DFT results

DFT-r2SCAN run on BaCaAu2AsP (C2/m, no. 12) finished: highest zone-centre vibration of the computed cell = 274.2 cm⁻¹, energy of mixing from BaCaAu2As2 and BaCaAu2P2 in the P-3m1 structure = -0.352 meV/atom
DFT-r2SCAN run on CsLiHgF6 (P312) finished: lattice constant a = 5.418 Å, lattice constant c = 6.601 Å, density = 4.496 g/cm³, mean distance to the nearest neighbour = 2.137 Å
PET-OMAD-S (machine-learned potential) run on Cs2MgI2Cl2 (I4/mmm, no. 139) finished: formation energy = -1.8 eV/atom
TM run on InGa2N3 (Imm2, no. 44), at 2.5 GPa finished: volume = 13 Å³/atom
DFT-PBEsol run on TiFe2Al (Fm-3m) finished: density of states within about 0.2 eV of the Fermi level = 0.879 states/eV per atom, mean Fermi velocity = 2.166 10⁵ m/s, spin polarisation near the Fermi level = -76.35 %, largest spin moment on one atom = 0.594 μB
DFT-PBEsol run on Ti2CS (R3m) finished: formation energy = -1.4 eV/atom
PET-OMAD-S (machine-learned potential) run on In7P2As5 (R3m) finished: lowest optical phonon at the zone centre (negative if imaginary) = 24.95 cm⁻¹, mean lattice thermal conductivity at 300 K = 18.13 W/(m K), lattice thermal conductivity across the c axis at 300 K = 18.81 W/(m K), lattice thermal conductivity along the c axis at 300 K = 16.77 W/(m K), mean lattice thermal conductivity at 300 K with a single isotope of each element = 18.16 W/(m K)
r2SCAN+D4 run on RbInO2 (R-3m) finished: lowest optical phonon at the zone centre (negative if imaginary) = 81.35 cm⁻¹, mean electronic relative permittivity = 3.748, long-wavelength refractive index (mean over directions) = 1.936, birefringence (extraordinary less ordinary index) = -0.130